WC predicts that AsNbO$_{4}$ in Cmcm, no. 63 has a computed E$_{gap}$ of 1.39 eV.